First-principles data

We ran PBEsol on rescaled r²SCAN geometries on P at a vacancy trap on the Ru sublattice of RuO<sub>2</sub> in P4<sub>2</sub>/mnm, #136 (P neighboring 6 O, incl. Ru vacancy formation, μ_P from P2(g), μ_Ru from pure Ru) (remark: not checked against measurements; run without spin, though r2SCAN would give the crystal moments) and found that its solution energy E<sub>sol</sub> excluding zero-point energy is -3.13 eV and its solution energy E<sub>sol</sub> with r²SCAN ZPE is -3.07 eV.
We ran optB86b-vdW on r²SCAN geometries on Cd at the Si position in IrSi in Pnma, #62 (chemical-potential range limited by precipitation of the pure elements or by vacancies forming spontaneously, without other compounds as competing phases) (remark: not checked against measurements) and found that its heat of solution of bulk cadmium at the Ir-rich limit is 1.37 eV and its heat of solution of bulk cadmium at the Si-rich limit is 2.66 eV.